First-principles data

Task: estimate the a mean-field microkinetic model on optB88-vdW//rev-vdW-DF2 (worse than guessing on published processes) result for thermal-mode ALD Ru on Ru(0001) (precursor: RuCl4, co-reactant: (CH3)2NNH2) (doses: 10 Pa for 2 s then 100 Pa for 10 s, with 5 s purges) (remark: this model missed its lab check; unlimited, CVD-like growth from an endless supply of gas).
Answer: net GPC (Ru, 300 °C) 1.9 atoms/nm² and net GPC (Ru, 400 °C) 22 atoms/nm²